Formula & Case & Functional & Remark & Result \\
\hline
V_O–H pair near the orthorhombic Hf$_{0.5}$Zr$_{0.5}$O$_2$(100)/amorphous SiO$_2$ heterointerface & in o-Hf$_{0.5}$Zr$_{0.5}$O$_2$, 3.0 Å away from interface 1 & HISS & one site in one model; includes a wider rearrangement of the stack; the same calculation in HSE06 missed its lab check & transition level above valence band of orthorhombic Hf0.5Zr0.5O2 (0/-1) 5.94 eV \\
V_O near the interface of orthorhombic Hf$_{0.5}$Zr$_{0.5}$O$_2$ with its (100) face on amorphous Al$_2$O$_3$ & d = 5.1 Å from interface 1 into a-Al$_2$O$_3$, local coordination 3 × Al & HISS & one site in one model; a metastable level in HSE06; the same calculation in HSE06 missed its lab check & transition level above valence band of orthorhombic Hf0.5Zr0.5O2 (+1/0) 5.22 eV \\